| Formula | Case | Functional | Remark | Reaction energy of the ligand uptake step [eV] |
|---|---|---|---|---|
| fluorinated (1̄11) facet of m-HfO₂ carrying 18.3 F per square nanometre | reaction Hf(tfac)2* + F* + Htfac(g) → Hf(tfac)3* + HF(g) (tfac = trifluoroacetylacetonate) at a top Hf atom (originally bonded to 6 F; already out on the surface, 6.3 Å from its lattice site), for a reconstructed variant of the surface, lateral cell area 1.31 nm² | ωB97M-V//r2SCAN+rVV10 | not checked against measurements; a state may be metastable; crowded by its periodic images; the surface has many rebuilt forms, and lower ones may exist; the surface is metastable, as it has a lower form | 0.35 |
| 6-fold site of α-AlF₃(011̄2) | reaction Al* + F* + SiH4(g) → AlH* + SiH3F(g) at a top Al atom (originally bonded to 6 F), 1.92 nm² slab cell | r2SCAN+rVV10 | not checked against measurements | 0.82 |
| GaF3(01-12) with one added GaF3 unit | reaction GaBr* + F* + HBr(g) → GaBr2* + HF(g) at the added Ga atom (originally bonded to 6 F), 2.01 nm² cell | ωB97M-V//r2SCAN+rVV10 | not checked against measurements; a state may be metastable | -0.30 |